DFT results

Formula & Symmetry & Case & Functional & Remark & Result \\
\hline
polar orthorhombic HfO2 & Pca21, #29 & Si–Ta defect pair (SiHf–TaHf), charge -2, spin 1/2, about C1 symmetry, nucleus: O with 1 Ta at 1.99 Å and 2 Hf at 2.05 to 2.15 Å, 1.99 Å from the atom with the most spin & r²SCAN on HSE06 geometries & the electron may be partly the host's own; in a test radical the isotropic part was over 25% off the all-electron value & ¹⁷O hyperfine coupling (Axx + Ayy + Azz)/3 0.77 MHz; A_dip(¹⁷O) (A∥ = A_iso + 2A_dip) -2.61 MHz \\
monoclinic ZrO2 & P21/c & Nb on Zr's site next to interstitial O, charge 0, spin 1/2, about C1 symmetry, nucleus: O with 1 O at 2.03 Å and 3 Zr at 2.10 to 2.21 Å, 2.03 Å from the atom with the most spin & PBEsol on HSE06 geometries & this charge is never the stable one & ¹⁷O hyperfine coupling (Axx + Ayy + Azz)/3 -33.6 MHz; A_dip(¹⁷O) (A∥ = A_iso + 2A_dip) -63.0 MHz; CQ(¹⁷O) -4.06 MHz; atomic spin population (Voronoi partitioning) 0.393 electrons \\
corundum (Al2O3) & - & C–Zn defect pair (CO–ZnAl), charge -1, spin 1, about C1 symmetry, nucleus: O with 3 Al at 1.81 to 1.97 Å and 1 Zn at 2.16 Å, 2.64 Å from the atom with the most spin & DD-PBE0 on HSE06 geometries & - & ¹⁷O hyperfine coupling (Axx + Ayy + Azz)/3 -21.2 MHz; A_dip(¹⁷O) (A∥ = A_iso + 2A_dip) -5.79 MHz; CQ(¹⁷O) 2.23 MHz; atomic spin population (Voronoi partitioning) 0.070 electrons \\